- H⁺ dissociation from aqueous [MoO2(O2)(OH)]⁻ to form [MoO3(O2)]²⁻, ligand, in any protonation state: peroxide: r2SCAN-D4/SMD//B3LYP-D4 with no outer waters and a literature proton hydration energy (remark: the same calculation in ωB97M-V/SMD missed its lab check; the method's mean absolute error on like measurements is 4.0 log units) acid dissociation exponent at 25 °C 11.8
- aqueous deprotonation reaction [Zn(CH2N5)(H2O)5]⁺ → [Zn(CH2N5)(OH)(H2O)2] + H⁺ + 2 H2O, ligand, in any protonation state: 5-aminotetrazolate: DLPNO-CCSD(T)/CBS//B3LYP-D4 plus ωB97M-V/SMD solvation with no outer waters and a literature proton hydration energy (remark: the same calculation in ωB97M-V/SMD missed its lab check; the method's mean absolute error on like measurements is 4.4 log units) acid dissociation exponent at 25 °C 5.2
- H⁺ dissociation from aqueous [Ta(O2)2(OH)2(H2O)]⁻ to form [Ta(O2)2(OH)3]²⁻, ligand, in any protonation state: peroxide: PBE0-D3(BJ)/SMD//B3LYP-D4 with 12 explicit outer waters (remark: the same calculation in ωB97M-V/SMD missed its lab check; the method's mean absolute error on like measurements is 2.2 log units) acid dissociation exponent at 25 °C 7.4
- the aqueous equilibrium [Ce(HO2)(H2O)7]³⁺ ⇌ [Ce(O2)(H2O)6]²⁺ + H2O + H⁺, ligand, in any protonation state: peroxide: ωB97M-V/C-PCM//B3LYP-D4 with no outer waters and a literature proton hydration energy (remark: the same calculation in ωB97M-V/SMD missed its lab check; a structure keeps a stray imaginary mode) acid dissociation exponent at 25 °C -12.3
- H⁺ dissociation from aqueous [Ta(O2)(OH)4(H2O)]⁻ to form [Ta(O2)(OH)5]²⁻, ligand, in any protonation state: peroxide: PBE0-D3(BJ)/SMD//B3LYP-D4 with no outer waters and a literature proton hydration energy (remark: the same calculation in ωB97M-V/SMD missed its lab check; the method's mean absolute error on like measurements is 4.1 log units) acid dissociation exponent at 25 °C 10.9
- the aqueous equilibrium [Ta(HPO4)(OH)3(H2O)2] ⇌ [Ta(HPO4)(OH)4(H2O)]⁻ + H⁺, ligand, in any protonation state: phosphate: PBE0-D3(BJ)/SMD//B3LYP-D4 with no outer waters and a literature proton hydration energy (remark: the same calculation in ωB97M-V/SMD missed its lab check; the method's mean absolute error on like measurements is 4.1 log units) acid dissociation exponent at 25 °C 2.4
- aqueous-phase conversion of [Ca(H2PO4)(H2O)7]⁺ to [Ca(HPO4)(H2O)7] with release of H⁺, ligand, in any protonation state: phosphate: PBE0-D3(BJ)/SMD//B3LYP-D4 with no outer waters and a literature proton hydration energy (remark: the same calculation in ωB97M-V/SMD missed its lab check; the method's mean absolute error on like measurements is 4.1 log units) acid dissociation exponent at 25 °C 7.4
- the aqueous equilibrium [Mn(NH3)(H2O)5]³⁺ ⇌ [Mn(NH3)(OH)(H2O)4]²⁺ + H⁺: PBE0-D3(BJ)/SMD//B3LYP-D4 with 12 explicit outer waters (remark: the same calculation in ωB97M-V/SMD missed its lab check; the method's mean absolute error on like measurements is 2.2 log units; a structure keeps a stray imaginary mode) acid dissociation exponent at 25 °C -0.4
- aqueous equilibrium [Co(OH)3(H2O)2]⁻ ⇌ [Co(OH)4]²⁻ + H2O + H⁺: r2SCAN-D4/SMD//B3LYP-D4 with 12 explicit outer waters (remark: the same calculation in ωB97M-V/SMD missed its lab check; the method's mean absolute error on like measurements is 2.6 log units) acid dissociation exponent at 25 °C 10.8
- aqueous-phase reaction H4P2O7 = H3P2O7⁻ + H⁺, ligand, in any protonation state: pyrophosphate: ωB97M-V/SMD//B3LYP-D4 with 12 explicit outer waters plus a DLPNO-CCSD(T) correction found without them (remark: the method's mean absolute error on like measurements is 1.0 log units; a species often fell apart among outer waters) acid dissociation exponent at 25 °C -2.0
- H⁺ dissociation from aqueous [PtCl3(H2O)]⁻ to form [PtCl3(OH)]²⁻: r2SCAN-D4/SMD//B3LYP-D4 with no outer waters and a literature proton hydration energy (remark: the same calculation in ωB97M-V/SMD missed its lab check; the method's mean absolute error on like measurements is 4.0 log units) acid dissociation exponent at 25 °C 9.1
- the aqueous equilibrium [Si(C6H6O7)(OH)3]⁻ ⇌ [Si(C6H5O7)(OH)3]²⁻ + H⁺, ligand, in any protonation state: citrate: ωB97M-V/SMD//B3LYP-D4 with no outer waters and a literature proton hydration energy (remark: this method missed its lab check; the method's mean absolute error on like measurements is 4.1 log units) acid dissociation exponent at 25 °C 4.9, standard Gibbs free energy of reaction at 25 °C 28.1 kJ mol⁻¹
- the aqueous equilibrium [Al(C6H6O7)(H2O)3]⁺ ⇌ [Al(C6H5O7)(H2O)3] + H⁺, ligand, in any protonation state: citrate: DLPNO-CCSD(T)/CBS//B3LYP-D4 plus ωB97M-V/SMD solvation with no outer waters and a literature proton hydration energy (remark: the same calculation in ωB97M-V/SMD missed its lab check; the method's mean absolute error on like measurements is 4.4 log units) acid dissociation exponent at 25 °C -0.1
- [Si(C2H4NO2)(OH)3](aq) + H2O ⇌ [Si(C2H4NO2)(OH)4]⁻(aq) + H⁺(aq), ligand, in any protonation state: glycinate: r2SCAN-D4/SMD//B3LYP-D4 with no outer waters and a literature proton hydration energy (remark: the same calculation in ωB97M-V/SMD missed its lab check; the method's mean absolute error on like measurements is 4.0 log units) acid dissociation exponent at 25 °C 8.8
- the aqueous equilibrium [Ga(CH3N5)(OH)(H2O)4]²⁺ ⇌ [Ga(CH3N5)(OH)2(H2O)3]⁺ + H⁺, ligand, in any protonation state: 5-aminotetrazolate: ωB97M-V/SMD//B3LYP-D4 with 12 explicit outer waters plus a DLPNO-CCSD(T) correction found without them (remark: the same calculation in ωB97M-V/SMD missed its lab check; the method's mean absolute error on like measurements is 1.9 log units) acid dissociation exponent at 25 °C 4.5
- reaction C3H8NO2⁺(aq) ⇌ C3H7NO2(aq) + H⁺(aq), ligand, in any protonation state: L-alaninate: ωB97M-V/SMD//B3LYP-D4 with 12 explicit outer waters plus a DLPNO-CCSD(T) correction found without them (remark: the method's mean absolute error on like measurements is 1.0 log units) acid dissociation exponent at 25 °C 2.1
- H⁺ dissociation from aqueous [VO2Cl(OH)]⁻ to form [VO3Cl]²⁻: PBE0-D3(BJ)/SMD//B3LYP-D4 with no outer waters and a literature proton hydration energy (remark: the same calculation in ωB97M-V/SMD missed its lab check; the method's mean absolute error on like measurements is 4.1 log units) acid dissociation exponent at 25 °C 13.4
- the aqueous equilibrium [V(H2O)6]²⁺ ⇌ [V(OH)(H2O)5]⁺ + H⁺: LC-ωPBE-D3(BJ)/SMD//B3LYP-D4 with no outer waters and a literature proton hydration energy (remark: the same calculation in ωB97M-V/SMD missed its lab check; the method's mean absolute error on like measurements is 4.1 log units) acid dissociation exponent at 25 °C 13.1
- the aqueous equilibrium [Pt(OH)(H2O)3]⁺ ⇌ [Pt(OH)2(H2O)2] + H⁺: DLPNO-CCSD(T)/CBS//B3LYP-D4 plus ωB97M-V/SMD solvation with no outer waters and a literature proton hydration energy (remark: the same calculation in ωB97M-V/SMD missed its lab check; the method's mean absolute error on like measurements is 4.4 log units) acid dissociation exponent at 25 °C 2.6
- [WO3(H3SiO4)]⁻ + H2O = [WO3(H2SiO4)(H2O)]²⁻ + H⁺ (aqueous), ligand, in any protonation state: silicate: ωB97M-V/SMD//B3LYP-D4 with 12 explicit outer waters (remark: this method missed its lab check; the method's mean absolute error on like measurements is 1.6 log units) acid dissociation exponent at 25 °C 13.4, standard Gibbs free energy of reaction at 25 °C 76.5 kJ mol⁻¹
- the aqueous equilibrium [AsCl2(OH)] + H2O ⇌ [AsCl2(OH)2]⁻ + H⁺: LC-ωPBE-D3(BJ)/SMD//B3LYP-D4 with no outer waters and a literature proton hydration energy (remark: the same calculation in ωB97M-V/SMD missed its lab check; the method's mean absolute error on like measurements is 4.1 log units) acid dissociation exponent at 25 °C 3.9
- dissociation of aqueous [TiCl(OH)(H2O)4]²⁺ into [TiOCl(H2O)4]⁺ and H⁺: r2SCAN-D4/SMD//B3LYP-D4 with 12 explicit outer waters (remark: the same calculation in ωB97M-V/SMD missed its lab check; the method's mean absolute error on like measurements is 2.6 log units) acid dissociation exponent at 25 °C -1.9
- aqueous-phase conversion of [InF2(H2O)4]⁺ to [InF2(OH)(H2O)3] with release of H⁺: ωB97M-V/SMD//B3LYP-D4 with 12 explicit outer waters (remark: this method missed its lab check; the method's mean absolute error on like measurements is 1.6 log units) acid dissociation exponent at 25 °C 7.3, standard Gibbs free energy of reaction at 25 °C 41.5 kJ mol⁻¹
- H⁺ dissociation from aqueous [GeF4(OH)(H2O)]⁻ to form [GeF4(OH)2]²⁻: DLPNO-CCSD(T)/CBS//B3LYP-D4 plus ωB97M-V/SMD solvation with no outer waters and a literature proton hydration energy (remark: the same calculation in ωB97M-V/SMD missed its lab check; the method's mean absolute error on like measurements is 4.4 log units) acid dissociation exponent at 25 °C 8.7
- the aqueous equilibrium C6H14NO4⁺ ⇌ C6H13NO4 + H⁺, ligand, in any protonation state: bicinate: ωB97M-V/SMD//B3LYP-D4 with no outer waters and a literature proton hydration energy (remark: this method missed its lab check; the method's mean absolute error on like measurements is 3.0 log units) acid dissociation exponent at 25 °C -1.1, standard Gibbs free energy of reaction at 25 °C -6.1 kJ mol⁻¹
- H⁺ dissociation from aqueous [WO2(C6H6O7)(OH)]⁻ to form [WO2(C6H5O7)(OH)]²⁻, ligand, in any protonation state: citrate: r2SCAN-D4/SMD//B3LYP-D4 with no outer waters and a literature proton hydration energy (remark: the same calculation in ωB97M-V/SMD missed its lab check; the method's mean absolute error on like measurements is 4.0 log units) acid dissociation exponent at 25 °C -0.5
- aqueous-phase conversion of [Ni(NO3)(H2O)5]⁺ to [Ni(NO3)(OH)(H2O)4] with release of H⁺, ligand, in any protonation state: nitrate: LC-ωPBE-D3(BJ)/SMD//B3LYP-D4 with no outer waters and a literature proton hydration energy (remark: the same calculation in ωB97M-V/SMD missed its lab check; the method's mean absolute error on like measurements is 4.1 log units) acid dissociation exponent at 25 °C 13.7
- the aqueous equilibrium [La(OH)(H2O)7]²⁺ ⇌ [La(OH)2(H2O)5]⁺ + H2O + H⁺: PBE0-D3(BJ)/SMD//B3LYP-D4 with no outer waters and a literature proton hydration energy (remark: the same calculation in ωB97M-V/SMD missed its lab check; the method's mean absolute error on like measurements is 4.1 log units) acid dissociation exponent at 25 °C 13.9
- the aqueous equilibrium [Fe(OH)2(H2O)3] ⇌ [Fe(OH)3(H2O)]⁻ + H2O + H⁺: LC-ωPBE-D3(BJ)/SMD//B3LYP-D4 with no outer waters and a literature proton hydration energy (remark: the same calculation in ωB97M-V/SMD missed its lab check; the method's mean absolute error on like measurements is 4.1 log units) acid dissociation exponent at 25 °C 14.3
- the aqueous equilibrium [In(SO4)(H2O)5]⁺ ⇌ [In(SO4)(OH)(H2O)4] + H⁺, ligand, in any protonation state: sulfate: r2SCAN-D4/SMD//B3LYP-D4 with 12 explicit outer waters (remark: the same calculation in ωB97M-V/SMD missed its lab check; the method's mean absolute error on like measurements is 2.6 log units) acid dissociation exponent at 25 °C 4.1
- dissociation of aqueous [Ga(NO3)(H2O)5]²⁺ into [Ga(NO3)(OH)(H2O)4]⁺ and H⁺, ligand, in any protonation state: nitrate: PBE0-D3(BJ)/SMD//B3LYP-D4 with no outer waters and a literature proton hydration energy (remark: the same calculation in ωB97M-V/SMD missed its lab check; the method's mean absolute error on like measurements is 4.1 log units) acid dissociation exponent at 25 °C -0.9
- acid dissociation [TaCl2(OH)3(H2O)] ⇌ [TaCl2(OH)4]⁻ + H⁺ in water: r2SCAN-D4/SMD//B3LYP-D4 with 12 explicit outer waters (remark: the same calculation in ωB97M-V/SMD missed its lab check; the method's mean absolute error on like measurements is 2.6 log units) acid dissociation exponent at 25 °C 0.5